Computed values

rev-vdW-DF2 gives PH₃ on the clean (001) surface of tetragonal β-Mo₂N-type W₂N (molecular adsorbate, areal density 0.68 nm⁻²) (remark: the surface is metastable, as it has a lower form; at best metastable, as a reacted form is lower in r2SCAN+rVV10) a shortest bond from adsorbate P to surface W of 2.48 angstrom.